First-principles data

Within r²SCAN, LaZn2PN4 (space group I-42m) is found to have a valence-band separation Ev1 − Ev2 of 0.93 eV.

Within r2SCAN+rVV10, Rb2CaCuCl5 (space group Cmc21) is found to have a valence-band separation Ev1 − Ev2 of 0.00 eV.

Within r2SCAN+rVV10, Tl2YP2S7 (space group C2/c) is found to have a valence-band separation Ev1 − Ev2 of 0.00 eV.

Within r²SCAN, calcium gallate (CaGa2O4) (space group Fd-3m) is found to have a valence-band separation Ev1 − Ev2 of 0.00 eV.

Li6HfZr2N6 (space group P-31m) was studied in r²SCAN, where its valence-band separation Ev1 − Ev2 equals 0.00 eV.

Cs6UO6 (space group R-3) was studied in r2SCAN+rVV10, where its valence-band separation Ev1 − Ev2 equals 0.00 eV.

Within r2SCAN+rVV10, C10H12N2O5S (space group P21) is found to have a valence-band separation Ev1 − Ev2 of 0.00 eV.

Within r2SCAN+rVV10, C9H14N4O (space group P-1) is found to have a valence-band separation Ev1 − Ev2 of 0.01 eV.

C17H21N (space group P-1) was studied in r2SCAN+rVV10, where its valence-band separation Ev1 − Ev2 equals 0.28 eV.

Within r²SCAN, Cs3(BF4)F2 (space group Cmc21) is found to have a valence-band separation Ev1 − Ev2 of 0.00 eV.

Within r²SCAN, cesium hexafluorovanadate(V) (CsVF6) (space group R-3m) is found to have a valence-band separation Ev1 − Ev2 of 0.00 eV.

CuAu2PS4 (space group P1) was studied in r²SCAN, where its valence-band separation Ev1 − Ev2 equals 0.49 eV.